Simulation summary

With ωB97M(2)//PBE0-D3(BJ), we obtain for the gas-phase reaction MgCp(NEtMe) → MgCp + NEtMe (remark: not checked against measurements) a bond dissociation enthalpy at 298 K of 282.0 kJ/mol.

With ωB97M-V//PBE0-D3(BJ), we obtain for the gas-phase reaction GaH2Br → GaH2 + Br (remark: not checked against measurements) a bond dissociation enthalpy at 298 K of 377.5 kJ/mol, a Gibbs energy of reaction at 298 K and 1 bar of 341 kJ/mol, a Gibbs energy of reaction at 500 K and 1 bar of 315 kJ/mol and a Gibbs energy of reaction at 700 K and 1 bar of 290 kJ/mol.